DFT-PBE predicts that Sc3BiO6 [R32, rhombohedral] (R3 order with 38% unlike pairs) (remark: doubtful: it includes the strain energy of another functional's geometry) has a total energy with respect to the R3 configuration with 50% unlike-atom pairs of 5.079 meV/atom.

DFT (LDA) predicts that InAl3O6 [R-3, rhombohedral] (R-3 order with 12% unlike pairs) (remark: doubtful: it includes the strain energy of another functional's geometry) has a total energy with respect to the R3 configuration with 50% unlike-atom pairs of 9.367 meV/atom.